First-principles data

At the LDA level, a nanosheet of Ge2Sb4Se3Te5 (remark: doubtful) shows an electron affinity of 5.28 eV.
At the PBE level, Zr2SnPtS8 (zirconium tin platinum sulfide) (#12) shows a calculated density of 4.479 g/cm³, a mean NN distance of 2.483 Å, a lattice parameter along the a axis of 12.28 Å, a b-axis lattice constant of 7.373 Å, a cell length c of 7.343 Å and a lattice parameter β (conventional cell) of 122.9 degrees.
According to PBE, Co3Ti3GeSi2 (#157) (remark: doubtful: the average over energy may be far from the value at the Fermi level itself, and can even change the other way) has a mean density of states in a window of roughly ±0.4 eV centred on E_F of 0.714 states/eV per atom.
According to PET-OMat-S (machine-learned potential), SrHfBiSb5 (strontium hafnium bismuth antimonide) (#123) has a cell volume per atom of 28.0 Å³ per atom.
According to PBEsol, V3Co intermetallic (#223) has a mean density of states in a window of roughly ±0.4 eV centred on E_F of 0.990 states/eV per atom.
According to LDA, a nanosheet of Cr2VSe2Te4 (#12) (1 monolayer) (remark: doubtful: it includes the strain energy of another functional's geometry) has a formation energy of -0.03 eV atom⁻¹.
According to SevenNet-l3i5 (machine-learned potential), neutral In on the Ga site (InGa) (site 4 of 4) in InGa4AlN6 (indium gallium aluminum nitride) (#8) (36-atom supercell, elemental reference states) has a formation energy E_f of 1.22 eV.
According to LDA, the (010) surface plane of ScAl3N4 (scandium aluminum nitride) (#8) (4.8 Å thick film) (remark: doubtful: it includes the strain energy of another functional's geometry) has an E_surf of 2.12 J/m2.